Computed values

At the HSE06 hybrid DFT level, a regular O atom (as a self-trapping site) near the interface of amorphous Al2O3 on amorphous InGaZn4O7 (within a-Al$_2$O$_3$, 3.0 Å beyond interface 1, first shell of 2 Al) (remark: one site in one model; shallow levels aren't counted) shows an equilibrium trap charge state with E$_F$ at E$_v$ of a-InGaZn$_4$O$_7$ of 1 e and a thermodynamically stable charge state for E$_F$ at the a-InGaZn$_4$O$_7$ CBM of 0.00 e.